Simulation summary

- antipolar Pbca Hf0.5Zr0.5O2 (210) slab in vacuum (3 cation layers), indexed with a = 10.0 Å, b = 5.2 Å, c = 5.1 Å, alternating Hf/Zr layers, no adsorbates: one-shot HSE06 on r2SCAN+rVV10 orbitals and geometries (remark: not checked against measurements; it may have no barrier to the lower form; only metastable) surface energy (mean of both faces) 1.8 J/m2, energy relative to the bulk monoclinic (P21/c) phase 1406.8 meV per cation
- antipolar Pbca ZrO2 (010) slab in vacuum (6 cation layers), planes indexed in a 10.1 × 5.3 × 5.1 Å lattice, strained by +3% along both in-plane axes, bare surfaces: r2SCAN+rVV10 (remark: not checked against measurements; it may have no barrier to the lower form; only metastable) surface energy (mean of both faces, relative to the equally strained crystal) 1.7 J/m2, energy relative to the bulk monoclinic (P21/c) phase without strain 565.0 meV per cation, energy above the lowest structure found for this film 51 meV per cation, magnitude of the difference between its faces' vacuum levels 0.00 eV
- M-phase (P21/c) HfO2 (010) film with 6 layers of metal ions and vacuum on both sides, HCl uptake: 2 per 26 Å² per face: r2SCAN+rVV10 (remark: not checked against measurements) surface energy (mean of both faces, relative to the crystal and free HCl at 0 K) -0.1 J/m2, energy relative to the bulk monoclinic (P21/c) phase and free HCl at 0 K -26.1 meV per cation, energy change from the bare film (per HCl taken up, negative if favorable) -1.555 eV
- 8-cation-layer unsupported (100) slab of anatase TiO2 (space group I41/amd), 2×1 slab model with a 72 Å² cross section, 7 H2O added to each of its two faces: r2SCAN+rVV10 (remark: this method missed its lab check) surface energy (mean of both faces, relative to the crystal and free H2O at 0 K) -0.6 J/m2, energy change from the bare film (per H2O taken up, negative if favorable) -0.978 eV